When Sr₂MoO₄ (strontium molybdenum oxide) [#71] is calculated with r2SCAN+U, the shear modulus is 74.8 GPa, the Young's modulus is 191 GPa, the Poisson's ratio ν is 0.28, the D_calc is 5.56 g/cm^3, the B is 141 GPa and the elastic anisotropy (universal index) is 0.42.
When recoil-free γ-ray resonance absorption by antimony-121 in LiV₃Co₄Sb₄ (lithium vanadium cobalt antimonide) [#121] is calculated with r2SCAN, the ⟨δ⟩ relative to InSb is 2.77 mm/s.
We ran r2SCAN+rVV10 on La3IrBiO [P21/m] and found that its optical dielectric constant (real part, 633 nm) is 13 and its imaginary relative permittivity (2nk) at 633 nm is 12.
When La₂YAgS₅ (lanthanum yttrium silver sulfide) [#36] is calculated with r2SCAN, the mean Ag Bader volume is 19.5 Å3, the mean La Bader volume is 21.1 Å3, the mean Y Bader volume is 14.4 Å3 and the mean S Bader volume is 26.3 Å3.